[MACE-MPA-0 (machine-learned potential)] UV2 [Fd-3m], +4.5% uniaxial strain along [001], other dimensions held (remark: without LO-TO splitting): highest phonon wavenumber at q = 0 (without LO–TO splitting) = 206 cm⁻¹
[MACE-MPA-0 (machine-learned potential)] Al7P4As3 [R3m] (remark: without LO-TO splitting): highest phonon wavenumber at q = 0 (without LO–TO splitting) = 437 cm⁻¹
[DFT (PBEsol)] BaYSe2F [P4/mmm] (remark: without LO-TO splitting): highest phonon wavenumber at q = 0 (without LO–TO splitting) = 426 cm⁻¹
[HSE06 hybrid DFT] intermetallic CaLaSn₄ [F4̄3m] (remark: without LO-TO splitting): highest phonon wavenumber at q = 0 (without LO–TO splitting) = 143 cm⁻¹
[HSE06+D3(BJ)] C₁₂H₁₆NiO₂S₈ [P1̄], P = 2 GPa (remark: without LO-TO splitting): highest phonon wavenumber at q = 0 (without LO–TO splitting) = 3170 cm⁻¹
[PET-MAD-S 1.6 (machine-learned potential)] barium silver copper antimonide BaAgCuSb₂ [P4/nmm] (remark: without LO-TO splitting): highest phonon wavenumber at q = 0 (without LO–TO splitting) = 178 cm⁻¹
[DFT (PBEsol)] intermetallic TaNbNi [P4/nmm] (remark: without LO-TO splitting): highest phonon wavenumber at q = 0 (without LO–TO splitting) = 249 cm⁻¹
[SevenNet-0 (machine-learned potential)] lithium tantalum telluride LiTaTe₂ [P6₃/mmc] (remark: without LO-TO splitting): highest phonon wavenumber at q = 0 (without LO–TO splitting) = 226 cm⁻¹